## CoTiSbO6 [Cmm2]
r2SCAN+U results
formation energy: -2.03 eV atom⁻¹